First-principles data

CrO3 (space group Ama2) by HSEsol → calculated largest eigenvalue gap in the neighborhood of the Fermi level 3.377 eV, calculated occupied-unoccupied gap 3.377 eV; vs experimental value: optical gap 2.0 eV
Zn₂STe (space group R3m, #160) by PBEsol → formation energy -0.53 eV per atom